First-principles data

formula & case & functional & remark & isotropic hyperfine coupling constant of ¹⁷⁷Hf [MHz] & ¹⁷⁷Hf dipolar HFC A$_{dip}$ (A∥ = A$_{iso}$ + 2A_dip) [MHz] \\
\hline
m-HfO$_{2}$ & C dopant on an O site neighboring a Si dopant on a Hf site (C$_{O}$–Si$_{Hf}$), charge +3, spin 1/2, on the O site with 3 Hf at a mean 2.08 Å, about C1 symmetry, nucleus: Hf with 7 O at 2.04 to 2.42 Å, 3.2 Å from the atom with the most spin & r2SCAN on HSE06 geometries & the isotropic part lacks core polarization & 42.7 & 2.57 \\